First-principles data

| Crystal | Symmetry | Theory | Near-Fermi-level density of states (DOS, window half-width ≈ 0.4 eV) [states/eV per atom] | Spin polarization near EF [%] | Maximum site-projected spin moment [μB] |
|---|---|---|---|---|---|
| MoVS2Te2 | P-6m2 | LAK | 0.361 | -39.07 | 0.889 |